DFT results

At the GGA-PBEsol level, the Mg-Pd-Cu compound MgPd3Cu2 [P-3m1, trigonal] (remark: without LO-TO splitting) shows a highest-frequency Γ mode without LO–TO splitting of 311 cm⁻¹.
According to SevenNet-0 (machine-learned potential), the lithium uranium telluride Li2UTe3 [C2/m, monoclinic] (remark: without LO-TO splitting) has a highest-frequency Γ mode without LO–TO splitting of 212 cm⁻¹.